DFT-r2SCAN gives half-Heusler MgCuSb an enthalpy of formation of -0.34 eV per atom.
DFT-r2SCAN predicts that hexagonal Y5TaN6 [P63/mmc] has a density ρ of 7.17 g cm⁻³, an energy above the lowest-energy combination of other phases of 58 meV atom⁻¹, an E_coh of 6.58 eV per atom and a density of states at the Fermi level of 0.06 per eV per atom.
r2SCAN+rVV10 predicts that rhombohedral Ti9Cd2Tl2Al2C5 [R3m] has a volume per atom of 14.8 Å^3/atom.
DFT-r2SCAN predicts that orthorhombic CsSc8Te10 [Pmm2] has a surface energy γ of the lowest-energy face in its most stable termination of 0.19 J/m2 and a work function of the most stable termination of the lowest-energy surface of 1.22 eV.
r2SCAN+rVV10 predicts that orthorhombic LiSn2O3(OH)3 [Pnma] has a density ρ of 5.08 g cm⁻³, an energy above the lowest-energy combination of other phases of 8 meV atom⁻¹ and an E_coh of 4.36 eV per atom.
DFT-r2SCAN gives a (100) slab of monoclinic ordered NiGe0.8Si0.2 [P21/c] (slab: large) a r2SCAN-calculated hydrogen adsorption energy ΔE_H of -0.26 eV, a r2SCAN-calculated oxygen adsorption energy ΔE_O of 0.49 eV and a hydrogen adsorption energy minus oxygen adsorption energy with the r2SCAN meta-GGA functional of -0.75 eV.
DFT-r2SCAN gives a (101) slab of stannite Cu2HgSiTe4 [I-42m] a specific surface energy of 0.35 J/m2.
r2SCAN+U predicts that monoclinic Mn8Sb15O29(AsO4) [Pm] has an enthalpy of formation of -1.66 eV per atom.
the study of a defect (r2SCAN, against HSE06's band edges) gives the P_S defect in tetragonal Zn2SiS4 [I-4] a ΔHf of the defect at EF = E_VBM + Eg/2 in its most favorable growth limit of 1.03 eV.
DFT-r2SCAN gives the (310) surface of AgAuSe [C2/m] a specific surface energy of 0.37 J/m2.
DFT-r2SCAN predicts that orthorhombic Rb3InSb2 [Ibam] has an enthalpy of formation of -0.57 eV per atom.
vdW-DF-cx gives monoclinic Sr4AsI5 [P2/m] an enthalpy of formation of -1.61 eV per atom.
DFT-r2SCAN gives the (001) surface of Rb2Zr2Nb5O10 [I4/mmm] a workfunction of 1.39 eV.
DFT-r2SCAN gives orthorhombic Cu4Al4TeS7 [Amm2] (no spin) an enthalpy of formation of -0.86 eV per atom.
DFT-r2SCAN gives hexagonal Ta2NbB6 [P6/mmm] a total magnetic moment per atom of 0.00 μ_B/atom.
r2SCAN+rVV10 gives MgGa2GeP4 [I-4] a total magnetic moment per atom of 0.00 μ_B/atom.